{"compound": "MnAu4Ag intermetallic", "space_group": "P4/mmm", "system": "Mo replacing Mn (Mo_Mn), 1 in 4", "method": "AM05", "remark": "not the ground state; doubtful: it includes the strain energy of another functional's geometry", "substitution energy [eV]": 1.7}
{"compound": "LaPt4CuGa2 intermetallic", "space_group": "R-3m", "system": "Zn replacing Ga (Zn_Ga), 1 in 8", "method": "PET-MAD-S 1.6 (machine-learned potential)", "substitution energy [eV]": 0.4}